Calculated properties

At the rSCAN level, HfPtSi (space group Imm2) (remark: doubtful: it includes the strain energy of another functional's geometry) shows an energy difference ΔE with respect to the Pnma phase of 60.18 meV/atom.

According to r2SCAN+SOC, Li2CaThTe4 (space group P2/m) has a formation energy from the elements of -1.45 eV/atom.

According to MS2, Ca3ZnAg2 (space group P4/mmm) has a formation energy from the elements of -0.19 eV/atom.

According to r2SCAN meta-GGA, CsRbSc2O4 (space group P-6m2) has a density ρ of 5.022 g/cc, a mean NN distance of 2.362 Å, a unit-cell edge length a of 3.295 Å, a length of lattice vector c of 13.09 Å and an average of the 6 shortest interatomic distances from the Sc site of 2.177 Å.